Calculations on interstitial Cl (Clᵢ) in ordered GeSe₀.₇₅S₀.₂₅ (P1̄) (alloy with ordered site occupancies) with HSE yield a shortest Cl–Ge bond length, q = +1 of 2.13 angstrom and a shortest Cl–Ge bond length, q = -1 of 2.25 angstrom.
With HSE, we obtain for Se-site Cl (Cl_Se) in alpha-GeSe a shortest Cl–Ge bond length, q = +1 of 2.49 angstrom, a magnitude of the Cl displacement from its lattice site for defect charge +1 of 0.23 angstrom, a shortest Cl–Ge bond length, q = -1 of 2.37 angstrom and a magnitude of the Cl displacement from its lattice site for defect charge -1 of 0.20 angstrom.